First-principles data

bare TiN(100), HfCl4 adsorbed on a full inhibitor layer of acetic acid (bound by AcOH → C2H3O2* + ½ H2; 5.6 per nm²), less one molecule per cell,, 1.78 nm² cell | r2SCAN+rVV10 | shortest adsorbate–surface Cl–Ti distance (Cl of the adsorbate, Ti of the surface) 2.50 Å | d_min(Hf_molecule–O_inhibitor) 2.17 Å | z(Hf, precursor) − z(top heavy atom, undisturbed layer) -1.2 Å | net Bader charge of the adsorbed molecule -0.08 e